Computed values

ordered ScSe0.5S0.5 (R3m, #160)
functional: PBEsol
remark: without LO-TO splitting
highest-frequency Γ mode without LO–TO splitting: 358 cm^-1